Simulation summary

According to rev-vdW-DF2, Al2Si2AsP [Cm] (remark: doubtful: it includes the strain energy of another functional's geometry) has an energy of mixing from AlSiP and AlSiAs in the P3m1 structure of 1.666 meV/atom.